Calculated properties

(11-20) YNi4Ga2Al surface (R-3m), 6.0 Å slab; HISS; work function 4.48 eV
RuB, film with its surfaces parallel to the (11-20) planes, thickness ~7 Å, Fe replacing the outermost Ru atoms; r²SCAN; work function 4.03 eV
(001) Ti2Nb3N5 surface (C2/m), 4.8 Å slab; r2SCAN+D3(BJ)-ATM; work function 3.43 eV
BaZn2Al5 (Immm), (100) surface, 10.6 Å film; GAM; work function 3.50 eV